Formula; Space group; Case; Theory; Result; expt.
Ta3Au2; I4/mmm; no spin; r2SCAN meta-GGA; "calculated density 17.72 g cm⁻³; E_coh per atom 6.31 eV atom⁻¹; D(EF) 0.622 per eV per atom"; -
BaMg2Te3; C2/m; -; r2SCAN meta-GGA; "calculated density 4.89 g cm⁻³; decomposition energy ΔEd (compound minus competing phases) 93 meV per atom; E_coh per atom 3.37 eV atom⁻¹"; -
Mn₂O₅P; C2/c; -; r²SCAN+U; "calculated density 4.04 g cm⁻³; decomposition energy ΔEd (compound minus competing phases) 27 meV per atom"; -
GeO₂Zr₂; P-1; -; r2SCAN meta-GGA; "calculated density 6.09 g cm⁻³; decomposition energy ΔEd (compound minus competing phases) 63 meV per atom; E_coh per atom 6.72 eV atom⁻¹; D(EF) 0.17 per eV per atom"; -
C₂CrMgO₆; P-1; -; r²SCAN+U+rVV10; calculated density 2.91 g cm⁻³; -
ScNbOSe2; R-3m; -; r²SCAN+rVV10; "calculated density 5.95 g cm⁻³; E_coh per atom 5.94 eV atom⁻¹; D(EF) 0.109 per eV per atom"; -
ordered Ga₀.₆Al₀.₄N; C2; -; r2SCAN meta-GGA; "calculated density 5.04 g cm⁻³; decomposition energy ΔEd (compound minus competing phases) 13 meV per atom; E_coh per atom 5.00 eV atom⁻¹"; -
AlVO4-type AlO₄P; P-1; -; r2SCAN meta-GGA; "calculated density 3.30 g cm⁻³; decomposition energy ΔEd (compound minus competing phases) 39 meV per atom; E_coh per atom 5.88 eV atom⁻¹"; AlO4P (rhombohedral): density = 2.56 g/cm³ (298 K)
FeLa₂S₄; C2/m; -; r²SCAN+rVV10; "calculated density 4.70 g cm⁻³; decomposition energy ΔEd (compound minus competing phases) 68 meV per atom; E_coh per atom 5.57 eV atom⁻¹"; FeLa2S4 (monoclinic superstructure): density = 4.98 g/cm³ (X-ray density, X-ray diffraction)
O₅PtSn₃; P2/c; -; r²SCAN+rVV10; "calculated density 8.93 g cm⁻³; decomposition energy ΔEd (compound minus competing phases) 64 meV per atom; E_coh per atom 5.06 eV atom⁻¹; D(EF) 0.07 per eV per atom"; -
Co₂La₂S₅; Pnma; -; r²SCAN+rVV10; "calculated density 4.83 g cm⁻³; decomposition energy ΔEd (compound minus competing phases) 54 meV per atom; E_coh per atom 5.33 eV atom⁻¹"; -
InGeTe3; R-3; -; r²SCAN+rVV10; "calculated density 5.95 g cm⁻³; E_coh per atom 3.11 eV atom⁻¹"; -
BiCrO₄; I4₁md; -; r²SCAN+U; "calculated density 7.59 g cm⁻³; decomposition energy ΔEd (compound minus competing phases) 134 meV per atom"; -
La2MoO6; C2/c; no spin; r2SCAN meta-GGA; "calculated density 6.40 g cm⁻³; E_coh per atom 6.36 eV atom⁻¹"; -
Cu₂Hg₂Se₅Si; C2; -; r²SCAN+rVV10; "calculated density 6.73 g cm⁻³; decomposition energy ΔEd (compound minus competing phases) 17 meV per atom; E_coh per atom 3.11 eV atom⁻¹; D(EF) 0.00 per eV per atom"; -
CoSi₂Ta; Cmcm; -; r2SCAN meta-GGA; "calculated density 9.62 g cm⁻³; decomposition energy ΔEd (compound minus competing phases) 41 meV per atom; E_coh per atom 6.02 eV atom⁻¹; D(EF) 0.46 per eV per atom"; -
Ca₃FeO₆Rh; R-3c; -; r²SCAN+U; "calculated density 4.79 g cm⁻³; decomposition energy ΔEd (compound minus competing phases) 10 meV per atom"; -
CoMoP₅Pd₃; P4/nmm; -; r²SCAN+rVV10; "calculated density 7.20 g cm⁻³; decomposition energy ΔEd (compound minus competing phases) 366 meV per atom; E_coh per atom 4.40 eV atom⁻¹; D(EF) 0.43 per eV per atom"; -
Ag₃Ga₂P₃; P3; -; r²SCAN+rVV10; "calculated density 6.03 g cm⁻³; decomposition energy ΔEd (compound minus competing phases) 72 meV per atom; E_coh per atom 3.47 eV atom⁻¹; D(EF) 0.13 per eV per atom"; -
GaMoN₅Zr₂; P1; -; r2SCAN meta-GGA; "calculated density 6.29 g cm⁻³; decomposition energy ΔEd (compound minus competing phases) 57 meV per atom; E_coh per atom 6.04 eV atom⁻¹"; -
Mn₃S₂Te; Ibam; -; r2SCAN meta-GGA; "calculated density 4.28 g cm⁻³; E_coh per atom 3.82 eV atom⁻¹"; -
MnPtSb; F-43m; -; r2SCAN meta-GGA; "calculated density 10.30 g cm⁻³; decomposition energy ΔEd (compound minus competing phases) -40 meV per atom; E_coh per atom 4.43 eV atom⁻¹; D(EF) 0.30 per eV per atom"; density = 10.38 g/cm³ (C1b, slowly cooled from 850 C, ordered)
NiO₃SrZn; P4/mmm; -; r²SCAN+U; "calculated density 5.25 g cm⁻³; decomposition energy ΔEd (compound minus competing phases) 317 meV per atom; D(EF) 0.05 per eV per atom"; -
BRhSc; Pmma; -; r2SCAN meta-GGA; "calculated density 6.82 g cm⁻³; decomposition energy ΔEd (compound minus competing phases) 119 meV per atom; E_coh per atom 6.05 eV atom⁻¹; D(EF) 0.35 per eV per atom"; -